Within RPBE//rev-vdW-DF2, Al(CH3CH(CH2)CH3)3 adsorbed on Al/Ni-terminated NiAl(110) precovered with 1.8 acac per nm² (1.64 nm² cell, acac: acetylacetonate) (remark: the same calculation in rev-vdW-DF2 missed its lab check on clean surfaces; an adsorbed state may be short-lived) is found to have a change in E_ads with respect to the pristine surface (positive = less strongly bound) of 1.19 eV.

Re migration by the interstitial mechanism in Pd2Si in P-62m was studied in PBEsol on r²SCAN geometries (remark: not checked against measurements; a lower path may be missing), where its migration energy along [001] equals 2.81 eV, its highest saddle-point energy along the Re diffusion path relative to bulk Re equals 5.56 eV and its direct interstitial hopping barrier (no intermediate substitutional configuration) equals 2.79 eV.

A complex of a C antisite on the Si site and an O-for-C substitution in β-silicon carbide (3C polytype, charge +2, C3v symmetry, local vibrational mode: the only one, 2-fold degenerate) was studied in DFT (r2SCAN) (remark: may lie within the host's longitudinal optical band), where its Δω_harm (¹²C→¹³C at defect C) equals -20.0 cm-1.

An O atom (bonded to 3 Ga; 3.60 Å from the defect) at an O vacancy holding one H (charge +1; as H on metal; the missing O was bonded to 3 Ga; nearest metals Ga at 1.9 Å, Ga at 2.1 Å, Ga at 2.1 Å, Ga at 3.0 Å and Ga at 3.2 Å) in a-Ga2O3 was studied in HSE06 on r²SCAN geometries (remark: such values missed their lab check; a learned potential made the glass), where its C_Q(¹⁷O) equals 4.66 MHz.

Within DFT (r2SCAN), the antipolar Pbca phase of ZrO2 with 12.5% Ti substitution on the cation sublattice (coherent with the (111) plane of the polar phase at +2% biaxial strain, in its own most stable orientation, one SQS supercell (Zr28Ti4O64)) (remark: not checked against measurements) is found to have a pseudocubic lattice parameter, shortest axis of 5.055 Å, an intermediate pseudo-cubic cell parameter of 5.109 Å and a longest pseudocubic lattice constant of 5.297 Å.

Within ωB97X-D3(BJ), the gas-phase abstraction Ru(C2H5)Cp(CO)2 + F → Ru(C2H4)Cp(CO)2 + HF is found to have a reaction entropy change ΔS at 298 K and a pressure of 1 bar of 27.8 J/(mol K) and a ΔZPE_rxn of -14.6 kJ mol⁻¹.

Within r²SCAN+rVV10, the 2-cation-layer free-standing (100) slab of α-PbO2-structured SnO2 (Pbcn) (indices in the a, b, c = 4.7, 5.7, 5.2 Å setting, adsorbate-free) (remark: the same calculation in HSE06 missed its lab check; the k-mesh can miss a band edge) is found to have an ionisation energy from the bulk band edge (mean of both faces) of 8.77 eV.

Within hybrid DFT (HSE06), a complex of a Mn-for-Ga substitution and an O-for-N substitution in wurtzite gallium nitride in P63mc, no. 186 (charge +1, spin 2, about Cs symmetry, nucleus: Ga with 4 N at 1.94 to 1.98 Å, 3.24 Å from the atom with the most spin) (remark: the isotropic part lacks core polarization) is found to have a Fermi contact term for ⁶⁹Ga of 15.2 MHz and a b(⁶⁹Ga) (axial hf term, A∥ = a + 2b) of 0.88 MHz.

Within rev-vdW-DF2, the band of the rock of CH3 bonded to Si (mixed with the antisymmetric Si-C stretch of CH3 bonded to Si; the 2nd highest in wavenumber of 3 such; 2 modes per cell) at the reacting site after the step SiMe3* → SiMe2* + Me* (earlier: SiMe3(NMe2) dissociates at its bond to NMe2) on clean Ir(111) (cell area 1.0 nm²) (remark: such values missed their lab check in r2SCAN+rVV10; the product may have lower forms) is found to have an intensity-weighted mean harmonic frequency of 724 cm-1.

The etch step *Zr + *OH + HBr(g) → *Zr-Br + H2O(g) (HBr turning OH into H2O; once the site has reacted with 1 HBr) on bare monoclinic ZrO2(001) slab (1.07 nm² surface cell) was studied in r²SCAN+rVV10 (remark: not checked against measurements; a lower path may exist; the barrier may be largely the molecule's release from another site; the path doesn't form the gaseous product; the surface is metastable, as it has a lower form), where its activation barrier relative to the adsorbed reactants equals 0.71 eV and its transition-state energy relative to the separated reactants equals 0.20 eV.

The ligand transfer F* + TiCl4 → Cl* + TiFCl3, which hands Cl to a top Sn atom (originally bonded to 6 F; already with 1 Cl in place of as many F) on (001)-oriented SnF4 surface (1.65 nm² surface cell) was studied in HSE06-D3(BJ)//r²SCAN+rVV10 (remark: r2SCAN+rVV10 missed its lab check on barriers; a lower path may exist; the product has a lower form; the saddle may be that of another motion), where its max_(i<j) (E_j − E_i) along the reaction path, including desorption equals 1.86 eV.

A freestanding 0.87-nm-thick (111)-oriented thin film of orthorhombic titanium disilicide (TiSi2) in Fddd, no. 70 (a < b < c setting, 14 atomic layers, Si-terminated on both faces with the cut 0.28 Å above the next Si layer, ordered Cl adlayer of 4.4 atoms/nm² on the top face, 300 K, current along [1-10], projected onto atomic spheres) was studied in DFT (r2SCAN), where its relative contribution of adsorbed chlorine to the ballistic conductance equals 1.0 %, its relative contribution of atomic layer 1 from the top (silicon) to the ballistic conductance equals 3.0 %, its relative contribution of atomic layer 2 from the top (silicon) to the ballistic conductance equals 4.1 %, its relative contribution of atomic layer 3 from the top (silicon) to the ballistic conductance equals 5.7 %, its relative contribution of atomic layer 4 from the top (titanium) to the ballistic conductance equals 17.5 % and its relative contribution of atomic layer 5 from the top (titanium) to the ballistic conductance equals 18.6 %.

adsorbed SiCl4 on the Ni/Si-terminated (111) surface of NiSi at a cyclopentadienyl precoverage of 1.9 nm⁻² (surface cell area 1.54 nm²) was studied in RPBE//rev-vdW-DF2 (remark: the same calculation in rev-vdW-DF2 missed its lab check on clean surfaces), where its E_ad (negative = bound) equals 0.22 eV.

Within transition-state theory on HSE06-D3(BJ)//r²SCAN+rVV10, the reaction O-Ti(OEt)3* + H2O → O-Ti(OH)(OEt)2* + EtOH (co-reactant's ligand exchange; following O-H* + Ti(OEt)4 → O-Ti(OEt)3* + EtOH; the grafted Ti is bonded to one O and one OH of the surface) on anatase TiO2(001) surface hydroxylated with 4.7 singly coordinated (terminal) OH per nm² (1.28 nm² surface cell) (remark: r2SCAN+rVV10 missed its lab check on barriers; the products lie above the transition state) is found to have a log10 r (r in s⁻¹ per free site), from the gas phase at 1 Torr and 100 °C of -0.7, a log10 r (r in s⁻¹ per free site), from the gas phase at 1 Torr and 200 °C of -0.2, a log10 r (r in s⁻¹ per free site), from the gas phase at 1 Torr and 300 °C of 0.1, a log10 r (r in s⁻¹ per free site), from the gas phase at 1 Torr and 400 °C of 0.4, a log10 k (s⁻¹) for barrier crossing from the adsorbed state, 100 °C of 5.9 and a log10 k (s⁻¹) for barrier crossing from the adsorbed state, 200 °C of 7.4.

A Si-for-Mg substitution in cubic ordered Mg0.25Zn0.75Se in P-43m, no. 215 (ordered alloy, chemical potentials referenced to the elemental phases) was studied in hybrid DFT (HSE06) (remark: not checked against measurements), where its formation energy (E_F = E_g/2) equals 2.87 eV, its equilibrium charge state for a mid-gap Fermi level equals 2 e, its charge-state +2 formation energy (E_F at the VB maximum) equals 0.23 eV and its charge-state 0 formation energy (E_F at the VB maximum) equals 4.18 eV.

Co(EtCp)2 adsorbed on Si-terminated CoSi2(111) precovered with 6.1 Co per nm² (surface cell area 1.49 nm²) was studied in rev-vdW-DF2 (remark: this method missed its lab check on clean surfaces; includes a transfer of charge that depends on the cell, and is probably overstated; it binds differently on the clean surface), where its change in E_ads with respect to the pristine surface (positive = less strongly bound) equals -0.26 eV.

Within PBEsol on r²SCAN geometries, Ta interstitial in a-SiO2 (E_F = E_g/2 above the VBM) (remark: not checked against measurements; a learned potential made the glass) is found to have a thermodynamically stable charge state of 1 e.

As_Ga near the interface of pseudomorphic In0.5Ga0.5As on InP(001) (5.2 Å inside the In0.5Ga0.5As layer from interface no. 1, 4-fold As coordination) was studied in TASK (remark: one site in one model; shallow levels aren't counted), where its most stable defect charge state with the Fermi energy at the valence-band maximum of In0.5Ga0.5As equals 2 e and its equilibrium charge state with E_F at the conduction band edge of In0.5Ga0.5As equals 0.00 e.

trisilylamine adsorbed on hydroxylated bixbyite In2O3(111), with 3.4 bridging OH per nm² (coverage 0.56 per nm², reacted: split into Si3NH8 (on O) and H (on O), 1 Si-H bond opened) was studied in r²SCAN+rVV10 (remark: not checked against measurements; electrons probably enter the slab's conduction band, so it's sensitive to the cell and method; other products may be lower), where its ΔE_ads, reactive, from the gas phase (exothermic < 0) equals -2.24 eV.

gaseous WMe5 (name: pentamethyltungsten) was studied in binary-encounter-Bethe (BEB) theory on G0W0 levels//ωB97X-D3(BJ) (remark: not checked against measurements), where its σ_max (total electron-impact ionization) equals 24.1 Å² and its electron energy at the ionization cross section maximum equals 68 eV.

Within r²SCAN+rVV10, an uncharged 180° domain wall in an SnS-type monolayer of PbSnS2 (Sn and S above, Pb and S below) (started between two rows, two walls per 10 cells) (remark: not checked against measurements; the wall may be at a saddle, and functionals differ widely) is found to have a wall line energy γ_DW (negative values indicate a preference for stripes) of 20.48 meV/Å, a wall width from the steepest gradient between rows of 7.2 Å and a maximum polar displacement between domain walls normalized to the single-domain value of 1.

Within DFT (r2SCAN), the F atom at the [1-210]-axis symmetric tilt grain boundary on the (20-21) plane of hcp Ru (most favorable segregation site, 1 solute per 0.72 nm²) is found to have a shortest F–Ru interatomic distance involving the solute of 2.12 Å, a q_Bader of the F solute of -0.70 e and a V_Vor(F solute) of 14.1 Å3.

A Cd-for-vanadium substitution in trigonal divanadium nitride (V2N) in P-31m, no. 162 was studied in DFT (r2SCAN) (remark: not checked against measurements), where its defect formation energy of dissolved Cd, chemical potentials fixed by bulk Cd and bulk V equals 4.38 eV.

the reaction Rh(cod)(Cp)* → Rh(cyclo[CH2CH2CHCHCH2CHCHCH])(Cp)* + H* on Rh(111) precovered with 7.6 CO per nm² (1.57 nm² cell, cod: 1,5-cyclooctadiene) was studied in r²SCAN+rVV10//rev-vdW-DF2 (remark: the same calculation in rev-vdW-DF2 missed its lab check on clean surfaces' barriers; the barrier may be too high, as the path starts above the reactants' lowest state; any barrier to entering the layer is left out; the slab's lower magnetic state isn't used), where its transition-state level on the energy profile, with the gas-phase reactant as zero equals -1.67 eV.

the gas-phase conversion of W(OH)3Cl3 to W(OH)4Cl2 via protonolysis by H2O with release of HCl was studied in ωB97X-D3(BJ), where its interatomic distance R(W-O) of the newly created bond in the first product equals 1.87 Å, its MBO(W–O) for the new bond in the first product equals 1.22, its charge on W in the first product from Hirshfeld population analysis equals 0.81 e, its r(H–Cl) for the bond formed in the second product equals 1.28 Å and its Mayer bond order between the newly bonded H and Cl atoms in the second product equals 0.99.

the reaction of the F⁻ anion with SiH2(GeH3)–GeH3 (model compound for SiGe) that cleaves the Si–Ge linkage in water (extra explicit waters: 6, etchant: 1 M, mechanism: associative) was studied in B3LYP-D4/C-PCM (remark: this method missed its lab check; ωB97M-V's barriers for Ge and SiGe are far above those from measured etch rates), where its increase in Gibbs energy at 25 °C across the pair of points setting the barrier in ωB97M-V equals 93.7 kJ mol⁻¹.

Bi on As's site in InAl3As4 in P-43m (an ordered alloy, in the growth that favours it most, with chemical potentials relative to the elements of 0 eV for Bi and -0.6 eV for As) was studied in r²SCAN with HSE06 band edges (remark: the defect may not keep this charge in a larger cell; not checked against measurements), where its charge-state +2 formation energy (E_F at the VB maximum) equals 1.49 eV.

the aqueous cleavage of the Si-O bond of SiH2(SiH3)-OH (a cluster model of silicon) by water (helped by H3PO4) (extra explicit waters: 3, etchant: 1 M, mechanism: associative) was studied in ωB97M-V/SMD//B3LYP-D4 (remark: this method missed its lab check; in ωB97M-V/SMD it lies below a neighboring minimum, so is no barrier from that side), where its ΔG_TS1 referenced to the separate reactants (Si–O bond making and H transfer, T = 25 °C) equals 55.2 kJ mol⁻¹.

A Ga atom (bonded to 5 O; 3.85 Å from the defect) at an O vacancy holding one H (charge +1; as H on metal; the missing O was bonded to 2 Ga; nearest metals Ga at 1.8 Å, Ga at 2.4 Å, Zn at 2.7 Å, Ga at 2.9 Å and Zn at 3.0 Å) in a-InGaZnO (In:Ga:Zn = 1:4:1) was studied in DFT (r2SCAN) (remark: such values missed their lab check; a learned potential made the glass), where its nuclear quadrupole coupling constant C_Q of ⁷¹Ga equals 15.1 MHz and its EFG tensor asymmetry equals 0.65.

Within LC-ωPBE-D3(BJ)/SMD//B3LYP-D4, the aqueous cleavage of the Si-N bond of Si(NH2)2-NH in the ring Si(NH2)2NH(SiH2NH)3 (a cluster model of silicon nitride) by acid hydrolysis with H3O⁺ (3 further explicit waters, etchant at 1 mol/L, associative path) (remark: this method missed its lab check; probably overstates the barrier, as another protonated group would leave first; ωB97M-V's Si-N barriers are far below those from measured etch rates) is found to have a Δ‡G at 25 °C (greatest increase from the reactants or any preceding local minimum, counting those off the path) of 67.7 kJ mol⁻¹ and a per-bond log10 TST rate (rate in s⁻¹) for 1 M etchant at T = 25 °C of 0.9.

A P-for-Al substitution in wurtzite aluminum nitride (charge -2, Cs symmetry, atom: the defect's P, with 2 N and 2 Al as neighbours) was studied in HSE06 at r²SCAN's lattice, where its highest local vibrational mode (LVM) frequency with only this atom allowed to move equals 407 cm-1.

Within r²SCAN on HSE06 geometries, an Ag interstitial defect in alpha-alumina (charge +2, spin 1/2, about Ci symmetry, nucleus: Al with 6 O at 1.82 to 1.99 Å, 3.71 Å from the atom with the most spin, mean of 2 alike) is found to have a ²⁷Al quadrupolar coupling constant of -2.87 MHz and a Voronoi spin population of the atom of 0.002 electrons.